{"formula": "ZrTiGeSi3", "sg": "C2", "xc": "DFT-PBEsol", "average DOS within approximately ±0.2 eV of the Fermi level [states/eV per atom]": 0.358}
{"formula": "tetragonal As2LaRh2", "sg": "P4/nmm", "case": "-1.5% biaxial strain in the (001) plane", "xc": "DFT (r2SCAN)", "average DOS within approximately ±0.2 eV of the Fermi level [states/eV per atom]": 0.574, "strain energy [meV/atom]": 4.709, "mean in-plane stress (negative in compression) [GPa]": -2.648}
{"formula": "orthorhombic BRe3", "sg": "Cmcm", "case": "-2.4% uniaxial strain along [100]", "xc": "DFT (r2SCAN)", "average DOS within approximately ±0.2 eV of the Fermi level [states/eV per atom]": 0.518}
{"formula": "AuCu3Sn4", "sg": "C2/m", "case": "+4.5% shear strain between [010] and [100]", "xc": "PW91", "average DOS within approximately ±0.2 eV of the Fermi level [states/eV per atom]": 0.337, "strain energy [meV/atom]": 5.273, "τ [GPa]": 1.859}
{"formula": "rhombohedral C2SnTi", "sg": "R-3m", "xc": "DFT (r2SCAN)", "average DOS within approximately ±0.2 eV of the Fermi level [states/eV per atom]": 0.168, "mean Fermi speed [10⁵ m/s]": 5.005}
{"formula": "tetragonal Al2In", "sg": "I4/mmm", "xc": "DFT-PBE", "average DOS within approximately ±0.2 eV of the Fermi level [states/eV per atom]": 0.415, "mean Fermi speed [10⁵ m/s]": 12.18}
{"formula": "tetragonal CHfNTi", "sg": "P4/mmm", "case": "+1% biaxial strain in the (001) plane", "xc": "DFT-PBE", "average DOS within approximately ±0.2 eV of the Fermi level [states/eV per atom]": 0.287, "mean Fermi speed [10⁵ m/s]": 6.789, "strain energy [meV/atom]": 4.327, "mean in-plane stress (negative in compression) [GPa]": 6.021}
{"formula": "monoclinic MoN4W2Zr", "sg": "P2/m", "case": "+0.8% uniaxial strain along [100]", "xc": "DFT-PBEsol", "remark": "doubtful: the k-mesh, or the interpolation on it, may be too coarse", "average DOS within approximately ±0.2 eV of the Fermi level [states/eV per atom]": 0.416}
{"formula": "IrAu3N", "sg": "Pm-3m", "xc": "DFT (LDA)", "average DOS within approximately ±0.2 eV of the Fermi level [states/eV per atom]": 0.661}
{"formula": "TaNb2ZrN4", "sg": "R3m", "xc": "revPBE", "average DOS within approximately ±0.2 eV of the Fermi level [states/eV per atom]": 0.429}
{"formula": "NbWSSe3", "sg": "P3m1", "case": "-2% biaxial strain in the (0001) plane", "xc": "GFN1-xTB (tight binding)", "average DOS within approximately ±0.2 eV of the Fermi level [states/eV per atom]": 0.817, "strain energy [meV/atom]": 6.550, "mean in-plane stress (negative in compression) [GPa]": -2.866}
{"formula": "orthorhombic Ge4NbTaTi2", "sg": "Pmmm", "case": "at 16 GPa", "xc": "DFT-PBEsol", "average DOS within approximately ±0.2 eV of the Fermi level [states/eV per atom]": 0.507}
{"formula": "monoclinic GeNi2Si", "sg": "P2_1/m", "case": "at 5 GPa", "xc": "DFT (LDA)", "average DOS within approximately ±0.2 eV of the Fermi level [states/eV per atom]": 0.275}
{"formula": "NbN", "sg": "Fm-3m", "case": "on the lattice of ZrN", "xc": "r2SCAN+rVV10", "average DOS within approximately ±0.2 eV of the Fermi level [states/eV per atom]": 0.537, "mean Fermi speed [10⁵ m/s]": 7.470}
{"formula": "tetragonal O6Pb2RuSn", "sg": "P4/mmm", "xc": "DFT-PBE", "average DOS within approximately ±0.2 eV of the Fermi level [states/eV per atom]": 0.379, "spin polarization around the Fermi energy [%]": -1.29, "largest on-site spin moment [Bohr magnetons]": 0.917}
{"formula": "monoclinic HfSi2Ta", "sg": "P2_1/m", "case": "on the lattice of ZrHfSi2", "xc": "DFT-PBEsol", "average DOS within approximately ±0.2 eV of the Fermi level [states/eV per atom]": 0.467}